We ran B3LYP-D4/C-PCM with no outer waters on aqueous [In(C4H4O6)(OH)(H2O)4] (octahedral, singlet, ligand bound by 1 carboxyl O, protonated at alcohol O ×2; ligand, in any protonation state: L-tartrate) and found that its In–O_carboxyl bond distance is 2.150 Å, its In–O$_{OH}$ distance is 2.052 Å, its minimum In–O(H2O) bond distance is 2.241 Å and its longest In–water bond distance is 2.282 Å.